Calculated properties

* Hf2Mn12P7 (P-6): DFT (r2SCAN) (remark: metallic, and in good metals electrons carry most of the heat) bulk modulus divided by modulus of rigidity 1.15, longitudinal wave speed c_L 5.42 km/s, transverse sound velocity 3.43 km/s, Debye velocity 3.78 km/s, Debye temperature 480 K, minimum phonon thermal conductivity 1.2 W/m·K
* AlMo4S8 (F-43m): DFT (r2SCAN) bulk modulus divided by modulus of rigidity 1.80, longitudinal wave speed c_L 6.02 km/s, transverse sound velocity 3.40 km/s, Debye velocity 3.78 km/s, Debye temperature 429 K, minimum phonon thermal conductivity 1.0 W/m·K